Simulation summary

Calculations on the (100) surface plane of CaPdAuAg [No. 119] (6.3 Å film) with r2SCAN meta-GGA yield a surface energy of 0.91 J/m2.
Calculations on the (110) surface of Mn2IrAl [F-43m] (6.2 Å film) with r2SCAN+rVV10 yield a surface energy of 2.10 J/m2.
With SevenNet-0 (machine-learned potential), we obtain for the (100) surface of LaIrGe2Si [I4mm] (6.6 Å film) a surface energy of 0.88 J/m2.
Calculations on the (110) surface plane of Sc3Ni2Ga [No. 123] (4.5 Å film) with HSE06 hybrid DFT (remark: doubtful: it includes the strain energy of another functional's geometry) yield a surface energy of 1.30 J/m2.
Calculations on the (100) surface of La2ScGe2 [P4/mbm] (7.5 Å film) with BEEF-vdW (remark: doubtful: it includes the strain energy of another functional's geometry) yield a surface energy of 1.25 J/m2.
Calculations on the (10-10) surface plane of Ti2NiAl3 [No. 194] (13.2 Å film) with PET-OMat-S (machine-learned potential) yield a surface energy of 1.62 J/m2.
Calculations on the (001) surface plane of BaAsF [No. 63] (10.8 Å film) with SevenNet-l3i5 (machine-learned potential) yield a surface energy of 0.28 J/m2.
Calculations on the (010) surface plane of Sr4SbBr5 [No. 12] (9.2 Å film) with GAM (remark: doubtful: it includes the strain energy of another functional's geometry) yield a surface energy of 0.34 J/m2.